Calculated properties

Within r²SCAN, Cd6Rh2Pt (P-3m1) is found to have a DOS within ~0.2 eV of EF of 0.374 states/eV per atom.